Computed values

LDA predicts that AgCu3O2 [Cmce] (-2% biaxial strain in the (001) plane) has a direction-averaged hole mass mh (harmonic mean) of 0.319 m₀ and a strain energy of 1.758 meV atom⁻¹.

rSCAN gives a 2D form of BiAs₃Se₃Te₃ (on the lattice of BiSb3Se3Te3) (remark: doubtful) a direction-averaged hole mass mh (harmonic mean) of 0.537 m₀.

PBE+D3(BJ) predicts that WMoS4 [R3m] (+2.4% biaxial strain in the (0001) plane) has a direction-averaged hole mass mh (harmonic mean) of 0.567 m₀, a strain energy of 17.12 meV atom⁻¹ and a mean in-plane normal stress in the tension-positive convention of 6.510 GPa.

PBEsol gives Cu₅Tl₃O₄ [#5] (remark: doubtful) a direction-averaged hole mass mh (harmonic mean) of 1.028 m₀.

PBE+D3(BJ) predicts that Zn5Se3Te2 [Imm2] (+2% uniaxial strain along [001]) has a direction-averaged hole mass mh (harmonic mean) of 0.378 m₀, a strain energy of 1.430 meV atom⁻¹ and a σ (uniaxial, tension positive) of 0.881 GPa.

PBE+D3(BJ) predicts that Hf3SnS8 [P-3m1] (+1% biaxial strain in the (0001) plane) has a direction-averaged hole mass mh (harmonic mean) of 0.706 m₀, a strain energy of 2.081 meV atom⁻¹ and a mean in-plane normal stress in the tension-positive convention of 1.605 GPa.

r²SCAN gives β-MgCl₂ (+1.5% biaxial strain in the (0001) plane, other dimensions held) a direction-averaged hole mass mh (harmonic mean) of 1.389 m₀.

PBEsol+D3(BJ) predicts that Mg₂Hg₂BeTe₅ [#160] has a direction-averaged hole mass mh (harmonic mean) of 0.200 m₀.

PBEsol predicts that ordered Hf₀.₇₅Zr₀.₂₅O₂ [#15] (remark: doubtful) has a direction-averaged hole mass mh (harmonic mean) of 1.236 m₀.

optB88-vdW gives Li5TaO5 [C2/m] (-1.6% uniaxial strain along [100]) (remark: doubtful) a direction-averaged hole mass mh (harmonic mean) of 1.886 m₀.

PBEsol predicts that Mg₂Na₂CS [#99] (+1.5% biaxial strain in the (001) plane, other dimensions held) has a direction-averaged hole mass mh (harmonic mean) of 0.847 m₀, a strain energy of 2.576 meV atom⁻¹ and a mean in-plane normal stress in the tension-positive convention of 1.522 GPa.

r²SCAN gives MgZnSe2 [Cm] (-1.6% biaxial strain in the (100) plane) a direction-averaged hole mass mh (harmonic mean) of 0.462 m₀, a strain energy of 3.664 meV atom⁻¹ and a mean in-plane normal stress in the tension-positive convention of -1.462 GPa.

r²SCAN predicts that AlGaSc₂O₆ [#8] (on the lattice of In2GaAlO6) (remark: doubtful: two programs disagree under PBEsol) has a direction-averaged hole mass mh (harmonic mean) of 2.438 m₀.

r²SCAN predicts that BiTlSe₂ [#166] has a direction-averaged hole mass mh (harmonic mean) of 0.168 m₀ and a melting temperature of 1021 K. In the lab, it shows a melting point of 720 °C.

WC predicts that ordered Ge₀.₁Si₀.₉ [#160] has a direction-averaged hole mass mh (harmonic mean) of 0.195 m₀.

r²SCAN predicts that Ge₂SiN₄ [#9] (+3.38% shear strain between [010] and [001]) (remark: doubtful) has a direction-averaged hole mass mh (harmonic mean) of 1.374 m₀.

mBJ predicts that theta-Al₂O₃ (+1% uniaxial strain along [001]) has a direction-averaged hole mass mh (harmonic mean) of 3.889 m₀.

LAK gives MgBaTe₂O₇ [#40] (+3% uniaxial strain along [100], other dimensions held) (remark: doubtful) a direction-averaged hole mass mh (harmonic mean) of 2.152 m₀.

GFN1-xTB (tight binding) gives HfSi₅C₆ [#156] (remark: doubtful) a direction-averaged hole mass mh (harmonic mean) of 1.824 m₀.

PBE gives Al₂In₂YN₅ [#8] (+1% uniaxial strain along [010]) a direction-averaged hole mass mh (harmonic mean) of 1.881 m₀, a strain energy of 0.705 meV atom⁻¹ and a σ (uniaxial, tension positive) of 1.702 GPa.

PBEsol+D3(BJ) gives a 2D form of SnS₂ (+1.5% biaxial strain in its plane) a direction-averaged hole mass mh (harmonic mean) of 0.453 m₀, a strain energy of 4.792 meV atom⁻¹ and an average in-plane stress (tensile positive) of 1.285 N/m.

PBEsol predicts that BaPbZr2O6 [I4mm] (+0.5% uniaxial strain along [100]) (remark: doubtful) has a direction-averaged hole mass mh (harmonic mean) of 1.125 m₀.

PBE gives pyrochlore Pb2Ta2O7 [Fd-3m] (remark: doubtful) a direction-averaged hole mass mh (harmonic mean) of 2.153 m₀.

MS2 predicts that TiSiO₄ [#13] (at 8 GPa) (remark: doubtful) has a direction-averaged hole mass mh (harmonic mean) of 1.623 m₀.